{"compound": "TiN2O2F6", "space_group": "P-3m1", "method": "r2SCAN+rVV10", "volume [Å³/atom]": 12.8}
{"compound": "AlBeHfIr4Sc", "space_group": "#123", "method": "PBEsol", "formation energy [eV/atom]": -0.82}
{"compound": "beryllium aluminum boride Be5Al3B4", "space_group": "#215", "system": "spin-orbit: if heavy", "method": "anisotropic Eliashberg theory in r2SCAN", "superconducting temperature by anisotropic Eliashberg theory in r2SCAN, with any correction for spin-orbit coupling [K]": 0.0}
{"compound": "HfBeGe", "space_group": "P63/mmc", "system": "(10-12) surface", "method": "r2SCAN", "work function [eV]": 4.48}
{"compound": "ordered Sc0.5In0.5N", "space_group": "#166", "method": "HSE06", "calculated band gap [eV]": 3.07}
{"compound": "B2O9Sb4", "space_group": "#4", "method": "HSE06", "remark": "without LO-TO splitting", "highest zone-center phonon [cm-1]": 1431}
{"compound": "CrF6Li8Mn2Si6", "space_group": "#139", "method": "r2SCAN", "density [g/cm³]": 3.57, "cohesive energy [eV/atom]": 4.16}
{"compound": "hafnium aluminum silicide Hf2AlSi2", "space_group": "#71", "method": "r2SCAN", "shear modulus [GPa]": 88, "Young's modulus [GPa]": 220}
{"compound": "zinc gold gallium telluride Zn2AuGaTe4", "space_group": "#121", "system": "temperature: 600, bands: hse06, carriers: holes, doping: 19", "method": "r2SCAN's bands fitted to HSE06's (with spin-orbit coupling)", "band gap of the bands used, in HSE06 with spin-orbit coupling [eV]": 1.09}
{"compound": "titanium vanadium nitride Ti4VN3", "space_group": "#12", "method": "r2SCAN", "volume [Å³/atom]": 11.3}
{"compound": "wurtzite InSb", "space_group": "P63mc", "system": "(21-30) surface", "method": "r2SCAN", "surface energy [J/m2]": 0.39}
{"compound": "MgNiO2", "space_group": "R-3m", "system": "temperature: 300", "method": "Boltzmann equation in the hybrid HSE06", "mean width of the phonons, as a share of their frequency, at 300 K by the Boltzmann equation in HSE06 [%]": 1.18, "share of the lattice thermal conductivity that is tunnelling between modes at 300 K by the Boltzmann equation in HSE06 [%]": 1.15}
{"compound": "GeSiB31As31", "space_group": "R3m", "method": "HSE06", "density [g/cm³]": 5.19, "energy above competing phases [meV/atom]": 45}
{"compound": "GeSbTe3", "space_group": "#12", "method": "HSE06+D3", "calculated least direct gap [eV]": 0.50, "density [g/cm³]": 6.20, "energy above competing phases [meV/atom]": 20}
{"compound": "scandium zirconium nitride ScZrN2", "space_group": "#166", "method": "r2SCAN", "resistivity at 300 K of a square wire 8 nm wide in r2SCAN [μΩ cm]": 26.1}
{"compound": "černýite (CdCu2S4Sn)", "system": "(001) surface", "method": "r2SCAN+rVV10", "remark": "may be polar", "surface energy [J/m2]": 1.19}